{"formula": "C", "sg": "Fd-3m", "case": "Hg on C's site, charge +1, spin 3/2, about Td symmetry, nucleus: C with 4 C at 1.54 to 1.56 Å, 2.56 Å from the atom with the most spin, mean of 12 alike", "xc": "HSE06 hybrid DFT", "isotropic ¹³C hyperfine coupling constant [MHz]": 3.32, "¹³C anisotropic hyperfine parameter b (A∥ = a + 2b) [MHz]": -0.39, "Voronoi spin population of the atom [electrons]": 0.015, "Ns↑ − Ns↓ in the atom's PAW sphere [electrons]": 0.002, "PAW-sphere p spin population of the atom [electrons]": 0.010}
{"formula": "4H-silicon carbide", "sg": "P63mc, no. 186", "case": "Si-site Be (Be(Si)), 4H polytype, charge -1, spin 1/2, on the hexagonal site of Si, about Cs symmetry, nucleus: C with 1 Be at 1.83 Å and 3 Si at 1.85 to 1.86 Å, 3.21 Å from the atom with the most spin, mean of 2 alike", "xc": "HSE06 hybrid DFT", "isotropic ¹³C hyperfine coupling constant [MHz]": 10.1, "¹³C anisotropic hyperfine parameter b (A∥ = a + 2b) [MHz]": 4.83, "Voronoi spin population of the atom [electrons]": 0.043, "Ns↑ − Ns↓ in the atom's PAW sphere [electrons]": 0.003, "PAW-sphere p spin population of the atom [electrons]": 0.025}